Simulation summary

HSE06 gives AgNb in Pm-3m (remark: doubtful: it includes the strain energy of another functional's geometry) an energy of mixing from Nb and Ag in the Im-3m structure of 592.7 meV/atom.